[r2SCAN+rVV10] bare ruthenium(0001), tricarbonyl(1,3-cyclohexadiene)ruthenium adsorbed on a full inhibitor layer of 3-hexyne (bound by hexyne → C6H9* + ½ H2; 3.2 per nm²), cell footprint 1.57 nm²: minimum molecule–inhibitor H–H distance = 2.28 angstrom, z-position of the precursor Ru relative to the top heavy atom of the undisturbed layer = 2.6 angstrom, Bader charge of the adsorbate = -0.02 e